Within DFT (PBEsol), TaV5Sn6 [Immm] is found to have a bulk modulus of 124 GPa. Within hybrid DFT (HSE06), Cs3Rb3ZnHg2Te3 [Imm2] (remark: doubtful: it includes the strain energy of another functional's geometry) is found to have an energy of mixing from CsRbHgTe and CsRbZnTe in the F-43m structure of 0.007 meV/atom. Within HSE12, Ti4MoCo3 [P4/mmm] (remark: without LO-TO splitting) is found to have a highest zone-center phonon frequency of 317 cm⁻¹. calcium hexafluoroplumbate (CaPbF6) [Fm-3m] (at 4 GPa) was studied in DFT (PBEsol), where its calculated band gap equals 4.05 eV.